PET-OMAD-S (machine-learned potential) run on tetragonal Nb2S5 (I4/mmm) finished: bulk modulus K = 57 GPa
rSCAN run on MgZn4SeTe4 (Imm2) finished: calculated direct band gap = 1.660 eV
GGA-PBEsol run on tetragonal Cs2YAgCl6 (P4/mmm), P4/mmm order with 33% unlike pairs finished: average volume per atom = 30.6 Å³/atom
PET-OMat-S (machine-learned potential) run on tetragonal NbWCr2N2 (P4/nmm), P4/nmm order with 0% unlike pairs finished: ΔE relative to the P4/nmm ordered structure (50% unlike pairs) = 3.151 meV per atom
r²SCAN+rVV10 run on monoclinic Ti3Ni3Al2 (Pm) finished: calculated band gap = 0.00 eV
MS2 run on β-quartz GeO2 (P6222) finished: me* = 0.37 m₀
GGA-PBEsol run on tetragonal Be12Pt (I4/mmm) finished: DOS within ~0.4 eV of EF = 0.149 states/eV per atom
PBE+U run on EuIrP (P213) finished: average volume per atom = 21.2 Å³/atom
r2SCAN meta-GGA run on trigonal ZrSi3O8 (P3m1) (remark: doubtful: it includes the strain energy of another functional's geometry) finished: enthalpy of formation = -3.08 eV per atom
GGA-PBE run on orthorhombic CoNiAl2 (Cmcm), +2% biaxial strain in the (001) plane, other dimensions held finished: net spin moment = 0.14 μ_B/atom
r2SCAN meta-GGA run on LaScAl2O6 (I-42m), at 1.5 GPa finished: average volume per atom = 10.1 Å³/atom
GGA-PBE run on half-Heusler YNiBi finished: calculated direct band gap = 0.400 eV
PET-OMat-S (machine-learned potential) run on Pd2Au3Cu2Si3 (P2/m) finished: average volume per atom = 15.8 Å³/atom
CHGNet 0.3.0 (machine-learned potential) run on L12 Pt3Pb (Pm-3m) finished: bulk modulus K = 181 GPa
r2SCAN meta-GGA run on monoclinic InAu7O4 (C2/m) finished: average volume per atom = 18.6 Å³/atom
GGA-PBE run on CaTiO2Te (P3m1), +2.25% shear strain between [0001] and [1-100] finished: DOS within ~0.2 eV of EF = 0.242 states/eV per atom, strain energy Es = 1.093 meV per atom, shearing stress = 0.911 GPa